At the hybrid DFT (HSE06) level, Sr<sub>2</sub>PdAg (space group P2<sub>1</sub>/m) shows a density of states N(E) averaged over approximately E<sub>F</sub> ± 0.4 eV of 0.413 states/eV per atom.
At the DFT (PBEsol) level, Ga<sub>4</sub>PSb<sub>3</sub> (space group P-43m) shows a density of states N(E) averaged over approximately E<sub>F</sub> ± 0.4 eV of 0.059 states/eV per atom, a G<sub>VRH</sub> of 34.12 GPa, a Hill Young's modulus E<sub>H</sub> of 85.48 GPa, an elastic constant C<sub>11</sub> of 90.38 GPa, an elastic constant C<sub>12</sub> of 41.14 GPa and an elastic constant C<sub>44</sub> of 42.47 GPa.
According to DFT (LDA), a neutral In-on-La antisite defect (In<sub>La</sub>) (next to 2 In and 10 La) in La<sub>7</sub>In (space group Fm-3m) (calculated in a cell of 32 atoms) has a density of states N(E) averaged over approximately E<sub>F</sub> ± 0.4 eV of 1.339 states/eV per atom.
According to hybrid DFT (HSE06), a neutral Sb vacancy in Zr5Sb3P (space group P63/mcm) (36-atom cell) has a density of states N(E) averaged over approximately E<sub>F</sub> ± 0.4 eV of 0.447 states/eV per atom.
According to r2SCAN+D3(BJ), Mo<sub>2</sub>GaC MAX phase has a density of states N(E) averaged over approximately E<sub>F</sub> ± 0.4 eV of 0.542 states/eV per atom.
At the DFT (LDA) level, Y4BiAs2Se (space group P2/m) shows a density of states N(E) averaged over approximately E<sub>F</sub> ± 0.4 eV of 0.276 states/eV per atom.
At the DFT (r2SCAN) level, Ti<sub>5</sub>Zn<sub>4</sub>Ga (space group P4/mmm) shows a density of states N(E) averaged over approximately E<sub>F</sub> ± 0.4 eV of 0.886 states/eV per atom.
At the MS-PBEl level, a Zn atom occupying an Al lattice site (Zn<sub>Al</sub>) (12-fold site) in ZrRhAl<sub>5</sub> (space group P4/mmm) (dopant: Zn, 5%) shows a density of states N(E) averaged over approximately E<sub>F</sub> ± 0.4 eV of 0.280 states/eV per atom.
At the hybrid DFT (HSE06) level, an Y atom occupying a vanadium lattice site (Y<sub>V</sub>) (12-fold site) in V<sub>5</sub>Se<sub>4</sub> (space group I4/m) (1 out of 15) shows a density of states N(E) averaged over approximately E<sub>F</sub> ± 0.4 eV of 0.436 states/eV per atom.
According to BEEF-vdW, a Ga atom occupying a Ge lattice site (Ga<sub>Ge</sub>) (next to 5 Ge, 1 Ta and 4 Ti) in Ti<sub>2</sub>TaGe<sub>6</sub> (space group C222) (1 out of 24) has a density of states N(E) averaged over approximately E<sub>F</sub> ± 0.4 eV of 0.386 states/eV per atom.
According to DFT (LDA), a neutral Ti-on-W antisite defect (Ti<sub>W</sub>) in Ti<sub>2</sub>W (space group P-3m1) (calculated in a cell of 27 atoms) has a density of states N(E) averaged over approximately E<sub>F</sub> ± 0.4 eV of 1.445 states/eV per atom.
According to BEEF-vdW, Zr substituting for Au in Pd2Au (space group I4/mmm) (1 in 9) has a density of states N(E) averaged over approximately E<sub>F</sub> ± 0.4 eV of 0.965 states/eV per atom.